Simulation summary

Formula	Symmetry	System	Theory	Remark	Result
WMo3	R-3m	(0001) surface, 4.6 Å film	DFT (PBE)	doubtful	density of states within about 0.2 eV of the Fermi energy 0.709 states/eV per atom
tetragonal HfZr2CN2(110) surface	I4mm, #107	t_film = 4.6 Å	DFT (PBE)	-	density of states within about 0.2 eV of the Fermi energy 0.439 states/eV per atom
orthorhombic FePdNi(010) surface	Imm2, #44	t_film = 7.0 Å	DFT-LDA	-	density of states within about 0.2 eV of the Fermi energy 1.176 states/eV per atom; electron spin polarization in an energy window around E_F -71.97 %; highest spin moment of any atom 2.969 Bohr magnetons
RuAl	-	film, in (110) orientation,, thickness ≈ 11 Å, Ge substituted for the outermost Al	r2SCAN+SOC	-	density of states within about 0.2 eV of the Fermi energy 0.768 states/eV per atom
Fe2PtNi	Pmmm	(110) surface, 4.2 Å film	DFT (PBE)	-	density of states within about 0.2 eV of the Fermi energy 1.060 states/eV per atom; electron spin polarization in an energy window around E_F -62.00 %; highest spin moment of any atom 3.129 Bohr magnetons
Ta4NbC5	C2/m	(100) surface, 13.7 Å film	DFT (PBE)	-	density of states within about 0.2 eV of the Fermi energy 0.286 states/eV per atom
B2 RuTi	Pm-3m	-	revPBE	-	density of states within about 0.2 eV of the Fermi energy 0.259 states/eV per atom; average band velocity magnitude at E_F 7.002 10⁵ m/s
r-TiAl2(001) surface	-	t_film = 6.0 Å	DFT (PBE)	-	density of states within about 0.2 eV of the Fermi energy 0.425 states/eV per atom
Cu2Al3	-	film, in (010) orientation,, around 9 Å thick, {331} surface in the parent cubic setting, substitutional In on the outermost Al sites	DFT (PBEsol)	-	density of states within about 0.2 eV of the Fermi energy 0.367 states/eV per atom
orthorhombic Ni2InSb(010) surface	Pmn2_1, #31	t_film = 6.1 Å	vdW-DF	-	density of states within about 0.2 eV of the Fermi energy 0.942 states/eV per atom
SrAl4	I4/mmm	(100) surface, 6.7 Å film	RPBE	doubtful	density of states within about 0.2 eV of the Fermi energy 0.575 states/eV per atom
L10 NiPt	P4/mmm	(110) surface, 5.7 Å film	DFT (PBEsol)	-	density of states within about 0.2 eV of the Fermi energy 1.682 states/eV per atom; electron spin polarization in an energy window around E_F -43.54 %; highest spin moment of any atom 0.882 Bohr magnetons
monoclinic ZrTa4C5(100) surface	C2/m, #12	t_film = 18.3 Å	DFT (PBE)	-	density of states within about 0.2 eV of the Fermi energy 0.320 states/eV per atom
rhombohedral WSiC2	R3m, #160	-	DFT (PBEsol)	-	density of states within about 0.2 eV of the Fermi energy 0.395 states/eV per atom; average band velocity magnitude at E_F 3.445 10⁵ m/s; Voigt–Reuss–Hill shear modulus 114.8 GPa; Young's modulus (Voigt–Reuss–Hill average) 295.9 GPa; C11 429.6 GPa; C12 139.5 GPa
monoclinic Ti2GeSi3(100) surface	C2, #5	t_film = 6.3 Å	DFT-LDA	-	density of states within about 0.2 eV of the Fermi energy 0.670 states/eV per atom
ZrTa2C3	P21/m	(100) surface, 11.1 Å film	r2SCAN+D3(BJ)-ATM	-	density of states within about 0.2 eV of the Fermi energy 0.297 states/eV per atom
orthorhombic Zn2Al3(010) surface	Immm, #71	t_film = 21.3 Å	DFT (PBEsol)	-	density of states within about 0.2 eV of the Fermi energy 0.361 states/eV per atom
orthorhombic Co2NiSi6(110) surface	Immm, #71	t_film = 9.2 Å	DFT (PBEsol)	doubtful	density of states within about 0.2 eV of the Fermi energy 0.361 states/eV per atom
CoNiAl2	-	(110) film, about 10 Å thick	r2SCAN meta-GGA	-	density of states within about 0.2 eV of the Fermi energy 0.441 states/eV per atom; electron spin polarization in an energy window around E_F 13.19 %; highest spin moment of any atom 1.073 Bohr magnetons
monoclinic Ru2Ni2Cu	C2/m, #12	-	DFT (PBEsol)	-	density of states within about 0.2 eV of the Fermi energy 1.158 states/eV per atom
monoclinic Sr2LaTaAs4	C2/m, #12	-	DFT (PBE)	-	density of states within about 0.2 eV of the Fermi energy 0.206 states/eV per atom
tetragonal FeMn(101) surface	P4/mmm, #123	t_film = 4.0 Å	DFT (PBEsol)	doubtful	density of states within about 0.2 eV of the Fermi energy 1.183 states/eV per atom
tetragonal HfTiN2	P4/mmm, #123	-	r2SCAN meta-GGA	-	density of states within about 0.2 eV of the Fermi energy 0.375 states/eV per atom; average band velocity magnitude at E_F 7.950 10⁵ m/s
Ru	Fm-3m	(110) surface, 6.7 Å film	DFT (PBEsol)	-	density of states within about 0.2 eV of the Fermi energy 1.232 states/eV per atom
trigonal ZrV2N3	P-3m1, #164	-	r2SCAN meta-GGA	-	density of states within about 0.2 eV of the Fermi energy 0.713 states/eV per atom
Ti	-	film, in (10-10) orientation,, thickness ≈ 11 Å, Nb substituted for the outermost Ti	DFT (PBE)	-	density of states within about 0.2 eV of the Fermi energy 1.323 states/eV per atom
monoclinic MgCo3O4(100) surface	C2/m, #12	t_film = 9.5 Å	DFT (PBEsol)	not the ground state	density of states within about 0.2 eV of the Fermi energy 0.790 states/eV per atom; highest spin moment of any atom 2.440 Bohr magnetons
orthorhombic TiVO4(010) surface	Cmmm, #65	t_film = 9.9 Å	DFT (PBEsol)	-	density of states within about 0.2 eV of the Fermi energy 0.350 states/eV per atom; electron spin polarization in an energy window around E_F 99.82 %; highest spin moment of any atom 1.341 Bohr magnetons
tetragonal NiCuAl2	P4/mmm, #123	-	DFT (PBEsol)	-	density of states within about 0.2 eV of the Fermi energy 0.235 states/eV per atom
orthorhombic Ta3CN2(010) surface	Amm2, #38	t_film = 13.7 Å	DFT (PBEsol)	-	density of states within about 0.2 eV of the Fermi energy 0.376 states/eV per atom
cubic LiMg2Ga	Fm-3m, #225	-	DFT-LDA	-	density of states within about 0.2 eV of the Fermi energy 0.258 states/eV per atom; average band velocity magnitude at E_F 6.715 10⁵ m/s
orthorhombic WTiO4(100) surface	Pmma, #51	t_film = 7.9 Å	r2SCAN meta-GGA	-	density of states within about 0.2 eV of the Fermi energy 0.180 states/eV per atom